aqueous [Hf(C9H6NO)(OH)3(H2O)] complex, octahedral, singlet, ligand bound by 1 phenolic O and 1 ring N; ligand, in any protonation state: 8-hydroxyquinolinate
functional: B3LYP-D4/C-PCM with 12 explicit outer waters
⟨r(Hf–O_phenolic)⟩: 2.132 Å
mean Hf–N_ring bond distance: 2.381 Å
mean Hf–O(hydroxo) distance: 2.037 Å
average Hf–Ow bond distance: 2.264 Å
count of donated hydrogen bonds to outer-sphere water: 5
number of solute–outer water hydrogen bonds with the solute as acceptor: 6